Calculated properties

Crystal  Functional  Remark  Result
the reaction Al(CH3)F2* → AlF2* + CH3* on Mo(321)  harmonic transition-state theory on optB88-vdW//rev-vdW-DF2  the same calculation in rev-vdW-DF2 missed its lab check on barriers  log10 k_fwd (s⁻¹) at 200 °C 11.5; log10 k_fwd (s⁻¹) at 300 °C 11.8; log10 k_fwd (s⁻¹) at 400 °C 11.9; log10 of the reverse rate constant in s⁻¹ at 300 °C, per site at unit coverages 7.2; common logarithm of the reaction probability per molecule striking the surface from the gas at 300 °C 0.0
decomposition of adsorbed Ru(OH)F4 to adsorbed RuF4 and adsorbed OH on the Ru(0001) surface  harmonic transition-state theory on RPBE//rev-vdW-DF2  -  log10 k_fwd (s⁻¹) at 200 °C 8.6; log10 k_fwd (s⁻¹) at 300 °C 9.4; log10 k_fwd (s⁻¹) at 400 °C 10.0; log10 of the reverse rate constant in s⁻¹ at 300 °C, per site at unit coverages 8.4